When HfTiV2O8 [Pm] is calculated with LAK (remark: doubtful: it includes the strain energy of another functional's geometry), the alloy formation enthalpy from the Pmc21 parent compounds TiVO4 and HfVO4 is -1.987 meV atom⁻¹.